DFT (LDA) predicts that yttrium indium gallium nitride (Y6InGaN8) [C2/m] (uniaxial strain ∥ [010]: +0.8%) has a cell volume per atom of 13.2 Å^3/atom. DFT (PBE) predicts that Pb3Si3Sb8 [Pm] has a ρ of 5.954 g cm⁻³, a nearest-neighbor distance averaged over all atoms of 2.756 Å, a unit-cell parameter a of 10.52 Å, a b lattice parameter of 3.928 Å, a c-axis length of 12.08 Å and an angle between the a and c axes of the conventional cell of 110.2 deg. DFT (PBE) gives Hf1 Lu4 O4 Se4 [C2/m] a ΔH_f of -2.72 eV/atom. DFT (PBE) predicts that Sn [P43212] has a ρ of 6.215 g cm⁻³, a nearest-neighbor distance averaged over all atoms of 2.915 Å, a unit-cell parameter a of 6.885 Å, a c-axis length of 8.029 Å and a shortest Sn nearest-neighbor distance of 2.915 Å. When Sn (white tin (β, body-centred tetragonal), I41/amd) is measured, the density is 7.3 g/cm³. DFT (PBE) gives lanthanum antimonide (LaSb2) [Cmce] (biaxially strained by +2.4% in the (001) plane, cell otherwise fixed) a calculated energy band gap of 0.00 eV. As measured, unstrained LaSb2 (Cmce) has a band gap of 0 eV (a metal, no gap). SevenNet-l3i5 (machine-learned potential) predicts that gold gallium aluminum hydride (Au6GaAlH12) [R-3m] has a cell volume per atom of 12.4 Å^3/atom. DFT (LDA) predicts that Ga3 In5 Se5 Te3 [Cm] (remark: doubtful: it includes the strain energy of another functional's geometry) has a ΔH_f of -0.39 eV/atom. PET-MAD-S 1.6 (machine-learned potential) predicts that rock-salt TiN has a ΔH_f of -1.99 eV/atom. Experiment gives it a formation enthalpy of -336.07 kJ/mol (298 K). DFT (r2SCAN) predicts that mercury manganese telluride (HgMnTe2) [P-4m2] (remark: not the ground state) has a magnetic moment of 1.25 Bohr magnetons per atom. MACE-MPA-0 (machine-learned potential) predicts that cadmoselite (CdSe) (uniaxial strain ∥ [0001]: -1.5%) has an elastic strain energy of 1.152 meV/atom and a uniaxial tensile stress (negative in compression) of -0.807 GPa. WC gives lead tin niobium oxide (Pb2SnNbO6) [P4/mmm] (remark: doubtful) a density of states within about 0.2 eV of the Fermi energy of 0.343 states/eV per atom. PBE+D3(BJ) predicts that As2 Ga3 P1 [Cm] (remark: doubtful: it includes the strain energy of another functional's geometry) has a total energy with respect to the Cm configuration with 44% unlike-atom pairs of 0.817 meV/atom. DFT (r2SCAN) predicts that Sc3Si2N3O4 [I-4m2] has a cell volume per atom of 9.5 Å^3/atom. DFT (r2SCAN) gives TiO2(B) an average distance from the Ti site to its 6 nearest neighbors of 1.979 Å. DFT (r2SCAN) predicts that O4 Si1 Ti1 [F-43m] (F-43m starting geometry) (remark: doubtful) has a hole conductivity effective mass (directional harmonic mean) of 1.663 m_e. DFT (PBE) gives strontium hafnium ruthenium oxide (Sr2HfRuO6) [C2/m] a density of states within about 0.2 eV of the Fermi energy of 0.285 states/eV per atom, a spin polarization near the Fermi level of -99.35 % and a largest on-site spin moment of 1.086 Bohr magnetons.